Simulation summary

Cu3Au-type PtCu₃ by DFT-LDA -> mean density of states in a window of roughly ±0.2 eV centred on EF 0.472 states/eV per atom, average vF 5.687 10⁵ m/s
AuIn3As2Te2 in P-4m2 by PBEsol+D4 -> atomic volume 30 A^3/atom
CdGePBi in I2₁2₁2₁, No. 24 by PET-OMat-S+D3(BJ) (machine-learned potential) -> B0 48 GPa
CaLa₂Zn₃ in P4/mmm, No. 123 by SevenNet-0 (machine-learned potential) -> atomic volume 26 A^3/atom
Hg₃Zn₃S₅Se in P3m1, No. 156, on the lattice of Cd3Zn3S5Se by GGA-PBEsol -> calculated band gap 0.3 eV
Ti₄CO in P2/m, No. 10 by vdW-DF2 -> mean density of states in a window of roughly ±0.2 eV centred on EF 0.912 states/eV per atom
Zn4SSe3 in P-43m, at 6 GPa by Stillinger-Weber (force field) -> atomic volume 21 A^3/atom
AsSeBr in P21/m by TASK -> calculated minimum direct energy gap 1.626 eV